Simulation summary

| Crystal | Space group | System | Functional | Remark | Result | experiment |
|---|---|---|---|---|---|---|
| TeSMo2O12 | I4mm | - | PET-OMAD-S (machine-learned potential) | - | lowest zone-center optical phonon frequency (negative if imaginary) -108.0 cm^-1 | - |
| indium nitride (InN) | - | +1.5% strain applied along the [0001] axis | GFN1-xTB (tight binding) | - | lowest zone-center optical phonon frequency (negative if imaginary) 68.54 cm^-1 | - |
| VW3 | Cmmm | (010) in-plane biaxial strain of +0.8% | r²SCAN | - | lowest zone-center optical phonon frequency (negative if imaginary) 94.70 cm^-1 | - |
| tin monosulfide (SnS) | - | 2D sheet, at the lattice parameters of SnSe | GGA-PBEsol | - | lowest zone-center optical phonon frequency (negative if imaginary) 48.69 cm^-1 | - |
| Ga4PAs3 | R3m | - | PET-OMat-S+D3(BJ) (machine-learned potential) | - | lowest zone-center optical phonon frequency (negative if imaginary) 46.28 cm^-1 | - |
| Sn3STe2 | P-3m1 | - | GGA-PBE | - | lowest zone-center optical phonon frequency (negative if imaginary) -52.57 cm^-1 | - |
| alpha-Al2O3 | R-3c | at 9 GPa | GGA-PBEsol | - | lowest zone-center optical phonon frequency (negative if imaginary) 318.1 cm^-1; average electronic part of the relative permittivity 3.227 | Al2O3 (R-3c) at ambient pressure: electronic permittivity 3.1 (single crystal, 300 K) |
| Ga2AlSb3 | Imm2 | - | GGA-PBE | - | lowest zone-center optical phonon frequency (negative if imaginary) 50.65 cm^-1 | - |
| rubidium niobate (RbNbO3) | Amm2 | at the lattice parameters of KNbO3 | SevenNet-l3i5 (machine-learned potential) | - | lowest zone-center optical phonon frequency (negative if imaginary) 74.90 cm^-1 | - |
| PbZnSSe | R3m | - | SevenNet-l3i5 (machine-learned potential) | doubtful: it relaxed to a cell whose proportions differ from the given one's by over 8% | lowest zone-center optical phonon frequency (negative if imaginary) 18.59 cm^-1 | - |
| LuScO2Br2 | P4mm | (001) in-plane biaxial strain of -3.6% | PBE+D3(BJ) | - | lowest zone-center optical phonon frequency (negative if imaginary) 58.49 cm^-1; average electronic part of the relative permittivity 4.555; isotropically averaged refractive index n(λ → ∞) 2.134; n_e − n_o -0.205 | - |
| Ga2TeSe | R3m | +2% (0001) biaxial strain, out-of-plane dimension fixed | SevenNet-0+D3(BJ) (machine-learned potential) | - | lowest zone-center optical phonon frequency (negative if imaginary) 32.72 cm^-1 | - |
| SrAgNiAs2 | I-4m2 | - | GGA-PBEsol | - | lowest zone-center optical phonon frequency (negative if imaginary) 35.33 cm^-1 | - |
| PtCoSi4 | R-3m | - | MACE-MPA-0 (machine-learned potential) | - | lowest zone-center optical phonon frequency (negative if imaginary) 77.42 cm^-1 | - |
| Sr4Bi2O | I4/mmm | - | GGA-PBEsol | - | lowest zone-center optical phonon frequency (negative if imaginary) -51.62 cm^-1 | - |
| antiperovskite Sc3BPb | - | - | BLYP | - | lowest zone-center optical phonon frequency (negative if imaginary) 101.1 cm^-1 | - |